First-principles data

According to r2SCAN, a neutral N vacancy (site 1 of 3) in HfNb5C3N3 (P3m1) (48-atom cell) has a density of states within about 0.4 eV of the Fermi energy of 0.361 states/eV per atom.

At the r2SCAN level, In₃Al₆BC₂ (C2/m) shows a density of states within about 0.4 eV of the Fermi energy of 0.224 states/eV per atom and a maximum zone-centre vibrational frequency of the computational cell of 756.0 1/cm.

At the LDA level, Ni₂CuIn₂ (P-3m1) shows a density of states within about 0.4 eV of the Fermi energy of 0.598 states/eV per atom.

According to LAK, Ga₅AlN₃As₃ (P3m1) has a density of states within about 0.4 eV of the Fermi energy of 0.065 states/eV per atom.

According to rVV10, a neutral Bi-on-Cu antisite defect in CaCu₂Bi₂O₄Se₂ (I4/mmm) (calculated in a cell of 33 atoms) has a density of states within about 0.4 eV of the Fermi energy of 0.495 states/eV per atom.

At the r2SCAN+SOC level, Li at the Pd position in L12 TiPd₃ (substitution level 1/24) shows a density of states within about 0.4 eV of the Fermi energy of 0.924 states/eV per atom.

According to HSE06, Co3AuSb12 (R-3) has a density of states within about 0.4 eV of the Fermi energy of 0.291 states/eV per atom.

According to rev-vdW-DF2, In at the Sn position in NbSn₂S₆ (C2/m) (substitution level 1/12) (remark: doubtful: the cells may differ in a second way, such as a distortion that only some of them made, so their differences needn't come from the stated change) has a density of states within about 0.4 eV of the Fermi energy of 0.250 states/eV per atom.

According to HSE06, a neutral Sn-on-Pd antisite defect in PdCuSn (I4/mmm) (calculated in a cell of 30 atoms) has a density of states within about 0.4 eV of the Fermi energy of 0.269 states/eV per atom.

At the r2SCAN level, Ta at the Sr position in Ba₂SrGe₆ (Immm) (substitution level 1/4) shows a density of states within about 0.4 eV of the Fermi energy of 0.254 states/eV per atom.

At the HSE06 level, Cd at the Al position in La₄AlSn₃ (Pmm2) (substitution level 1/4) shows a density of states within about 0.4 eV of the Fermi energy of 0.682 states/eV per atom.

At the PBEsol level, Ba₂ScHfO₆ (Fm-3m) shows a density of states within about 0.4 eV of the Fermi energy of 0.718 states/eV per atom.

At the vdW-DF-cx level, Nb₃WSi₂C₆ (P3m1) shows a density of states within about 0.4 eV of the Fermi energy of 0.456 states/eV per atom.

At the LDA level, BaMnRhP2 (I-4m2) shows a density of states within about 0.4 eV of the Fermi energy of 0.582 states/eV per atom.

According to r2SCAN+SOC, HfNbTaTiC₄ (P-1) has a density of states within about 0.4 eV of the Fermi energy of 0.277 states/eV per atom.

At the SOGGA level, NbRhCo₂ (P4/mmm) shows a density of states within about 0.4 eV of the Fermi energy of 0.984 states/eV per atom.

At the HSE06 level, Ga at the Al position (14-fold site) in PtNi₂Al₃ (P4/mmm) (substitution level 1/12) shows a density of states within about 0.4 eV of the Fermi energy of 0.299 states/eV per atom.

According to HSE12, Co₅Pt₃Ni₆ (P3m1) (remark: doubtful: the cell isn't fully relaxed) has a density of states within about 0.4 eV of the Fermi energy of 0.322 states/eV per atom, a spin polarization around the Fermi energy of -24.82 % and a largest local magnetic moment (spin contribution) of 2.371 μB.

At the PBEsol level, Ti2NbVPt12 (I4/mmm) shows a density of states within about 0.4 eV of the Fermi energy of 0.770 states/eV per atom, a spin polarization around the Fermi energy of 39.04 %, a largest local magnetic moment (spin contribution) of 1.734 μB and an energy relative to the composition-weighted average of TiVPt₆ and TiNbPt₆ in their P4/mmm forms of -10.88 meV/atom.

At the r2SCAN level, a neutral Pt-on-W antisite defect (next to 4 Pt, 4 Ru and 4 W) in W₃Ru₃Pt₂ (Pmmm) (calculated in a cell of 32 atoms) shows a density of states within about 0.4 eV of the Fermi energy of 0.598 states/eV per atom.

According to r2SCAN-L, W at the Hf position (13-fold site) in Hf₃TaRu₂ (P4/mmm) (substitution level 1/12) has a density of states within about 0.4 eV of the Fermi energy of 0.605 states/eV per atom.

According to PBEsol, MnCoFePt₅Pd₂Ni₂ (Pm) has a density of states within about 0.4 eV of the Fermi energy of 1.223 states/eV per atom, a spin polarization around the Fermi energy of -27.13 %, a largest local magnetic moment (spin contribution) of 3.106 μB and an energy relative to the composition-weighted average of MnCoFe₆Pd₂Ni₂ and MnCoPt₆Pd₂Ni₂ in their Pm forms of 20.57 meV/atom.

At the r2SCAN+SOC level, CaNbPd₆ (P4/mmm) (remark: doubtful) shows a density of states within about 0.4 eV of the Fermi energy of 0.394 states/eV per atom.

At the optB88-vdW level, La₂Rh₄GaSn₃ (C222) shows a density of states within about 0.4 eV of the Fermi energy of 0.717 states/eV per atom.

According to HSE12, Bi at the As position (next to 6 Zr) in HfZr₃Sb₂As₂ (P3m1) (substitution level 1/8) has a density of states within about 0.4 eV of the Fermi energy of 0.240 states/eV per atom.

At the HSE06 level, Cl substituting for Se (3-fold site) in Sb5Se8 (F-43m) (1 in 32) (remark: doubtful: the cells may differ in a second way, such as a distortion that only some of them made, so their differences needn't come from the stated change) shows a density of states within about 0.4 eV of the Fermi energy of 0.276 states/eV per atom.

According to LDA, Bi at the Sb position in skutterudite SrRu₄Sb₁₂ (substitution level 1/24) has a density of states within about 0.4 eV of the Fermi energy of 0.661 states/eV per atom.

At the r2SCAN+SOC level, molybdenum phosphide (MoP) (P3m1) shows a density of states within about 0.4 eV of the Fermi energy of 0.393 states/eV per atom.

At the r2SCAN level, a neutral missing Th atom in ThPtIn (P-62m) (calculated in a cell of 27 atoms) shows a density of states within about 0.4 eV of the Fermi energy of 0.550 states/eV per atom.

According to HSE06+D3(BJ), tantalum(IV) sulfide (TaS₂) (R-3m) has a density of states within about 0.4 eV of the Fermi energy of 0.367 states/eV per atom.

At the vdW-DF3-opt1 level, In at the Au position (next to 8 Au and 4 Cu) in Au₄Cu (I4/mmm) (substitution level 1/20) (remark: doubtful: the k-mesh, or the interpolation on it, may be too coarse) shows a density of states within about 0.4 eV of the Fermi energy of 0.282 states/eV per atom.

According to PBEsol, Zr at the Nb position in Ba₄CaNb₃O₁₂ (Im-3m) (substitution level 1/6) has a density of states within about 0.4 eV of the Fermi energy of 0.176 states/eV per atom.